DFT results

At the r2SCAN+rVV10 level, NiAgZnBi$_2$ (Cm, #8) shows a ρ of 10.36 g/cm^3, a formation energy with respect to competing phases of 83 meV/atom, a cohesive energy per atom of 2.99 eV atom⁻¹ and an electronic DOS g(E$_F$) of 0.40 per eV per atom.
According to r²SCAN, Co3Ge (Immm) has a ρ of 9.01 g/cm^3, a formation energy with respect to competing phases of 80 meV/atom, a cohesive energy per atom of 4.49 eV atom⁻¹ and an electronic DOS g(E$_F$) of 0.76 per eV per atom.
At the r2SCAN+rVV10 level, Pd$_5$Te$_3$ (Cmcm, #63) shows a ρ of 10.10 g/cm^3, a formation energy with respect to competing phases of 102 meV/atom, a cohesive energy per atom of 3.99 eV atom⁻¹ and an electronic DOS g(E$_F$) of 0.41 per eV per atom.
At the r2SCAN+rVV10 level, Ga(C2N3)(CN2) (Pnma) shows a ρ of 2.18 g/cm^3, a formation energy with respect to competing phases of 340 meV/atom and a cohesive energy per atom of 5.41 eV atom⁻¹.
At the r2SCAN+rVV10 level, AuSbTe3 (R-3m) shows a ρ of 8.21 g/cm^3, a formation energy with respect to competing phases of 17 meV/atom, a cohesive energy per atom of 2.91 eV atom⁻¹ and an electronic DOS g(E$_F$) of 0.30 per eV per atom.
According to r²SCAN, Zr$_4$Sb$_2$O$_{13}$ (P1, #1) has a ρ of 6.01 g/cm^3, a formation energy with respect to competing phases of 33 meV/atom and a cohesive energy per atom of 6.26 eV atom⁻¹.
At the r²SCAN level, ordered AlSb$_{0.5}$As$_{0.5}$ (I$\bar{4}$2d, #122) shows a ρ of 4.01 g/cm^3, a formation energy with respect to competing phases of 20 meV/atom and a cohesive energy per atom of 3.58 eV atom⁻¹.
At the r2SCAN+rVV10 level, NbFeNiAs (Cmcm) shows a ρ of 8.27 g/cm^3, a formation energy with respect to competing phases of 20 meV/atom, a cohesive energy per atom of 5.36 eV atom⁻¹ and an electronic DOS g(E$_F$) of 0.37 per eV per atom.
According to r2SCAN+rVV10, Rb$_6$NiPd$_2$Cr$_6$Te$_{12}$ (Fmmm, #69) has a ρ of 5.13 g/cm^3, a formation energy with respect to competing phases of 77 meV/atom and a cohesive energy per atom of 3.28 eV atom⁻¹.
According to r²SCAN, MnNi$_3$ (P6$_3$/mmc, #194) has a ρ of 8.51 g/cm^3, a formation energy with respect to competing phases of 32 meV/atom, a cohesive energy per atom of 4.47 eV atom⁻¹ and an electronic DOS g(E$_F$) of 0.65 per eV per atom.
According to r²SCAN, Ba$_3$Sn$_3$Bi$_4$ (C2/m, #12) has a ρ of 7.03 g/cm^3, a formation energy with respect to competing phases of 127 meV/atom, a cohesive energy per atom of 3.07 eV atom⁻¹ and an electronic DOS g(E$_F$) of 0.37 per eV per atom.
At the r2SCAN+rVV10 level, clinoenstatite (MgSiO3) (P21/c) shows a ρ of 3.24 g/cm^3, a formation energy with respect to competing phases of -13 meV/atom and a cohesive energy per atom of 6.15 eV atom⁻¹. Experiment gives MgSiO3 (P21/c) a density of 3.19 g/cm³ (clinoenstatite, specific gravity).